Compound & Symmetry & Theory & Remark & Result \\
\hline
MgSeO4·2H2O & R3 & r2SCAN & with most of the surface rearranged & flatness of the equilibrium shape 1 \\
In17N12 & R3m & r²SCAN+rVV10 & - & flatness of the equilibrium shape 2.68; mean surface energy of the equilibrium shape 0.81 J/m² \\
Na$_{2}$Li$_{7}$Mg$_{3}$Au$_{6}$In$_{3}$Sn$_{3}$ & P3m1 & r²SCAN+rVV10 & - & flatness of the equilibrium shape 1.37; share of the equilibrium shape on its main form of face 37 %; mean surface energy of the equilibrium shape 0.75 J/m²; formation energy of a 5 nm particle -0.350 eV per atom; sphericity of the equilibrium shape 0.89 \\
InTaF6 & R-3m & r2SCAN & - & flatness of the equilibrium shape 1.25; elongation of the equilibrium shape 1 \\
Sc$_{2}$W$_{3}$O$_{12}$ & P2$_{1}$3 & r2SCAN & with most of the surface rearranged & flatness of the equilibrium shape 1; elongation of the equilibrium shape 1 \\